Calculated properties

r2SCAN+rVV10 gives amorphous Si10Te50S40 (remark: a learned potential made the glass) a constant-volume specific heat (harmonic approximation, 100 K) of 0.206 J g⁻¹ K⁻¹, a constant-volume specific heat (harmonic approximation, 150 K) of 0.243 J g⁻¹ K⁻¹, a constant-volume specific heat (harmonic approximation, 200 K) of 0.264 J g⁻¹ K⁻¹, a constant-volume specific heat (harmonic approximation, 250 K) of 0.278 J g⁻¹ K⁻¹, a constant-volume specific heat (harmonic approximation, 300 K) of 0.287 J g⁻¹ K⁻¹ and a constant-volume specific heat (harmonic approximation, 400 K) of 0.298 J g⁻¹ K⁻¹.
r2SCAN+rVV10 predicts that a-Si₀.₄₇Hf₀.₃₂Y₀.₂₁Ox (remark: a learned potential made the glass) has a constant-volume specific heat (harmonic approximation, 500 K) of 0.510 J g⁻¹ K⁻¹ and a constant-volume specific heat (harmonic approximation, 600 K) of 0.534 J g⁻¹ K⁻¹.
r2SCAN+rVV10 gives amorphous Ge43As9Te25Se23 (remark: a learned potential made the glass) a constant-volume specific heat (harmonic approximation, 500 K) of 0.279 J g⁻¹ K⁻¹ and a constant-volume specific heat (harmonic approximation, 600 K) of 0.280 J g⁻¹ K⁻¹.
r2SCAN+rVV10 predicts that a-SnSiOx (Sn:Si = 72:28) (remark: a learned potential made the glass) has a constant-volume specific heat (harmonic approximation, 100 K) of 0.173 J g⁻¹ K⁻¹, a constant-volume specific heat (harmonic approximation, 150 K) of 0.258 J g⁻¹ K⁻¹, a constant-volume specific heat (harmonic approximation, 200 K) of 0.327 J g⁻¹ K⁻¹, a constant-volume specific heat (harmonic approximation, 250 K) of 0.380 J g⁻¹ K⁻¹, a constant-volume specific heat (harmonic approximation, 300 K) of 0.422 J g⁻¹ K⁻¹ and a constant-volume specific heat (harmonic approximation, 400 K) of 0.478 J g⁻¹ K⁻¹.
r2SCAN+rVV10 gives a-Si₀.₃₇Y₀.₃₄Hf₀.₂₉Ox (remark: a learned potential made the glass) a constant-volume specific heat (harmonic approximation, 100 K) of 0.170 J g⁻¹ K⁻¹, a constant-volume specific heat (harmonic approximation, 150 K) of 0.254 J g⁻¹ K⁻¹, a constant-volume specific heat (harmonic approximation, 200 K) of 0.319 J g⁻¹ K⁻¹, a constant-volume specific heat (harmonic approximation, 250 K) of 0.370 J g⁻¹ K⁻¹, a constant-volume specific heat (harmonic approximation, 300 K) of 0.409 J g⁻¹ K⁻¹ and a constant-volume specific heat (harmonic approximation, 400 K) of 0.463 J g⁻¹ K⁻¹.
r2SCAN+rVV10 gives amorphous Si87Ca13 oxynitride with 66% N (remark: a learned potential made the glass) a constant-volume specific heat (harmonic approximation, 100 K) of 0.204 J g⁻¹ K⁻¹, a constant-volume specific heat (harmonic approximation, 150 K) of 0.354 J g⁻¹ K⁻¹, a constant-volume specific heat (harmonic approximation, 200 K) of 0.487 J g⁻¹ K⁻¹, a constant-volume specific heat (harmonic approximation, 250 K) of 0.602 J g⁻¹ K⁻¹, a constant-volume specific heat (harmonic approximation, 300 K) of 0.698 J g⁻¹ K⁻¹ and a constant-volume specific heat (harmonic approximation, 400 K) of 0.842 J g⁻¹ K⁻¹.
r2SCAN+rVV10 gives amorphous Ge21Te50Se29 (remark: a learned potential made the glass) a constant-volume specific heat (harmonic approximation, 100 K) of 0.185 J g⁻¹ K⁻¹, a constant-volume specific heat (harmonic approximation, 150 K) of 0.212 J g⁻¹ K⁻¹, a constant-volume specific heat (harmonic approximation, 200 K) of 0.225 J g⁻¹ K⁻¹, a constant-volume specific heat (harmonic approximation, 250 K) of 0.231 J g⁻¹ K⁻¹, a constant-volume specific heat (harmonic approximation, 300 K) of 0.235 J g⁻¹ K⁻¹ and a constant-volume specific heat (harmonic approximation, 400 K) of 0.239 J g⁻¹ K⁻¹.
r2SCAN+rVV10 predicts that a-SiH (atomic ratio Si:H = 95:5, ρ = 2.404 g/cm³) (remark: a learned potential made the glass) has a constant-volume specific heat (harmonic approximation, 500 K) of 0.842 J g⁻¹ K⁻¹ and a constant-volume specific heat (harmonic approximation, 600 K) of 0.865 J g⁻¹ K⁻¹.
r2SCAN+rVV10 gives a-Y₀.₃₉Hf₀.₃₁Zr₀.₃Ox (remark: a learned potential made the glass) a constant-volume specific heat (harmonic approximation, 500 K) of 0.433 J g⁻¹ K⁻¹ and a constant-volume specific heat (harmonic approximation, 600 K) of 0.446 J g⁻¹ K⁻¹.
r2SCAN+rVV10 predicts that a-Ge–Sb–Se–S (16 at.% Ge, 21 at.% Sb, 40 at.% Se and 23 at.% S) (remark: a learned potential made the glass) has a constant-volume specific heat (harmonic approximation, 500 K) of 0.320 J g⁻¹ K⁻¹ and a constant-volume specific heat (harmonic approximation, 600 K) of 0.322 J g⁻¹ K⁻¹.
r2SCAN+rVV10 predicts that a-SnGaOx (Sn:Ga = 79:21) (remark: a learned potential made the glass) has a constant-volume specific heat (harmonic approximation, 100 K) of 0.158 J g⁻¹ K⁻¹, a constant-volume specific heat (harmonic approximation, 150 K) of 0.240 J g⁻¹ K⁻¹, a constant-volume specific heat (harmonic approximation, 200 K) of 0.305 J g⁻¹ K⁻¹, a constant-volume specific heat (harmonic approximation, 250 K) of 0.354 J g⁻¹ K⁻¹, a constant-volume specific heat (harmonic approximation, 300 K) of 0.390 J g⁻¹ K⁻¹ and a constant-volume specific heat (harmonic approximation, 400 K) of 0.436 J g⁻¹ K⁻¹.
r2SCAN+rVV10 gives a-Ge–Si–Se (36 at.% Ge, 14 at.% Si and 50 at.% Se) (remark: a learned potential made the glass) a constant-volume specific heat (harmonic approximation, 100 K) of 0.228 J g⁻¹ K⁻¹, a constant-volume specific heat (harmonic approximation, 150 K) of 0.279 J g⁻¹ K⁻¹, a constant-volume specific heat (harmonic approximation, 200 K) of 0.306 J g⁻¹ K⁻¹, a constant-volume specific heat (harmonic approximation, 250 K) of 0.322 J g⁻¹ K⁻¹, a constant-volume specific heat (harmonic approximation, 300 K) of 0.332 J g⁻¹ K⁻¹ and a constant-volume specific heat (harmonic approximation, 400 K) of 0.343 J g⁻¹ K⁻¹.